Computed values

[RPBE] InP (space group #216), pure shear stress on the (111) plane in the [-1-12] direction: true shear stress (at 1.4% shear strain) = 0.35 GPa, true shear stress (at 3.5% shear strain) = 0.90 GPa, true shear stress (at 7% shear strain) = 1.87 GPa, true shear stress (at 10.5% shear strain) = 2.89 GPa, true shear stress (at 14% shear strain) = 3.94 GPa, true shear stress (at 17.5% shear strain) = 4.99 GPa
[GGA-PBEsol] AlN (space group #186), ordered alloy with Sn substituting for 1 of 8 Al atoms, wurtzite, charge-neutral Al7SnN8 supercell, space group P3m1, (10-10)[-12-10] shear, other stress components relaxed: true shear stress (at 17.5% shear strain) = 13.6 GPa, true shear stress (at 21% shear strain) = 14.9 GPa, true shear stress (at 24.5% shear strain) = 15.2 GPa, true shear stress (at 26.2% shear strain) = 14.9 GPa, true shear stress (at 28% shear strain) = -14.1 GPa
[GGA-PBEsol] Si (space group Fd-3m), ordered alloy with C on 1 of 32 Si sites, neutral Si31C cell of symmetry I-43m, in shear on (111) along [11-2], other stresses relaxed: true shear stress (at 21% shear strain) = 6.17 GPa, true shear stress (at 24.5% shear strain) = 6.51 GPa, true shear stress (at 26.5% shear strain) = 6.57 GPa, true shear stress (at 28% shear strain) = 6.55 GPa, true shear stress (at 29.8% shear strain) = 6.38 GPa, true shear stress (at 31.5% shear strain) = 6.20 GPa
[r²SCAN] Al2O3 (space group R-3c), corundum-type structure, in shear on (01-12) along [0-111], other stresses relaxed: true shear stress (at 18.4% shear strain) = 31.1 GPa, true shear stress (at 18.8% shear strain) = 30.7 GPa, true shear stress (at 19.2% shear strain) = 19.1 GPa, true shear stress (at 21% shear strain) = 13.4 GPa
[RPBE] Ta (space group #229), pure shear stress on the (110) plane in the [1-11] direction: true shear stress (at 1.4% shear strain) = 0.73 GPa, true shear stress (at 3.5% shear strain) = 1.88 GPa, true shear stress (at 7% shear strain) = 3.66 GPa, true shear stress (at 10.5% shear strain) = 4.77 GPa, true shear stress (at 12.2% shear strain) = 4.91 GPa, true shear stress (at 14% shear strain) = 5.16 GPa
[r²SCAN] GaN (space group #186), wurtzite phase, sheared on the (0001) plane in the [1-100] direction at a fixed pressure of −2 GPa, remaining stresses relaxed, stress and strain measured from the hydrostatically loaded crystal: true shear stress (at 21% shear strain) = 17.2 GPa, true shear stress (at 24.5% shear strain) = 19.0 GPa, true shear stress (at 28% shear strain) = 20.3 GPa, true shear stress (at 31.5% shear strain) = 21.2 GPa, true shear stress (at 33.4% shear strain) = 21.5 GPa, true shear stress (at 35% shear strain) = 21.3 GPa
[RPBE] Cu (space group #225), sheared along [11-2] on (111) with all other stress components relaxed to a constant 2 GPa hydrostatic tension, stress and strain in excess of their hydrostatic values: true shear stress (at 1.4% shear strain) = 0.39 GPa, true shear stress (at 3.5% shear strain) = 0.88 GPa, true shear stress (at 7% shear strain) = 1.49 GPa, true shear stress (at 10.5% shear strain) = 1.80 GPa, true shear stress (at 12.2% shear strain) = 1.87 GPa, true shear stress (at 14% shear strain) = 1.89 GPa
[GGA-PBEsol] NbN (space group #225), pure shear stress on the (110) plane in the [1-10] direction (remark: in r2SCAN the structure is unstable, or nearly so, even before it's strained): true shear stress (at 1.4% shear strain) = 4.15 GPa, true shear stress (at 3.5% shear strain) = 9.68 GPa, true shear stress (at 7% shear strain) = 17.8 GPa, true shear stress (at 10.5% shear strain) = 23.7 GPa, true shear stress (at 14% shear strain) = 26.6 GPa, true shear stress (at 17.5% shear strain) = 27.5 GPa
[r²SCAN] TiN (space group #225), [1-10] shear on (110) at fixed hydrostatic p = 4 GPa, other σ_ij relaxed, σ and ε taken with respect to the unsheared state at p: true shear stress (at 1.4% shear strain) = 3.71 GPa, true shear stress (at 3.5% shear strain) = 9.02 GPa, true shear stress (at 7% shear strain) = 17.2 GPa, true shear stress (at 10.5% shear strain) = 24.6 GPa
[GGA-PBEsol] RuAl (space group #221), pure shear stress on the (123) plane in the [-1-11] direction: true shear stress (at 1.4% shear strain) = 1.37 GPa, true shear stress (at 3.5% shear strain) = 3.39 GPa, true shear stress (at 7% shear strain) = 6.63 GPa, true shear stress (at 10.5% shear strain) = 9.64 GPa, true shear stress (at 14% shear strain) = 12.3 GPa, true shear stress (at 17.5% shear strain) = 14.4 GPa
[GGA-PBEsol] ZnO (space group #186), hexagonal wurtzite, shear plane (11-22), shear direction [11-2-3], cell otherwise free to deform: true shear stress (at 17.5% shear strain) = 5.82 GPa, true shear stress (at 18.4% shear strain) = 5.64 GPa, true shear stress (at 19.2% shear strain) = 5.31 GPa, true shear stress (at 21% shear strain) = 1.11 GPa
[RPBE] NiAl (space group #221), pure shear stress on the (110) plane in the [001] direction: true shear stress (at 1.4% shear strain) = 1.53 GPa, true shear stress (at 3.5% shear strain) = 3.79 GPa, true shear stress (at 7% shear strain) = 7.37 GPa, true shear stress (at 10.5% shear strain) = 10.4 GPa, true shear stress (at 14% shear strain) = 12.7 GPa, true shear stress (at 17.5% shear strain) = 14.1 GPa
[GGA-PBEsol] TiSi2 (space group #70), C54 phase, b < a < c, (001)[010] shear, all other stress components relaxed: true shear stress (at 1.4% shear strain) = 1.62 GPa, true shear stress (at 3.5% shear strain) = 3.99 GPa, true shear stress (at 7% shear strain) = 7.78 GPa, true shear stress (at 10.5% shear strain) = 11.4 GPa, true shear stress (at 14% shear strain) = 14.8 GPa, true shear stress (at 17.5% shear strain) = 17.9 GPa
[RPBE] MgO (space group #225), pure shear stress on the (110) plane in the [001] direction: true shear stress (at 21% shear strain) = 28.2 GPa, true shear stress (at 24.5% shear strain) = 32.2 GPa, true shear stress (at 28% shear strain) = 35.6 GPa
[RPBE] C (space group #227), pure shear stress on the (111) plane in the [11-2] direction: true shear stress (at 33.2% shear strain) = 85.4 GPa
[r²SCAN] GaAs (space group #216), ordered alloy with Sb substituting for 1 of 8 As atoms, Ga8As7Sb (F-43m), uncharged cell, pure shear stress on (111) along [11-2], other stresses zero: true shear stress (at 1.4% shear strain) = 0.51 GPa, true shear stress (at 3.5% shear strain) = 1.24 GPa, true shear stress (at 7% shear strain) = 2.32 GPa, true shear stress (at 10.5% shear strain) = 3.26 GPa, true shear stress (at 14% shear strain) = 4.04 GPa, true shear stress (at 17.5% shear strain) = 4.68 GPa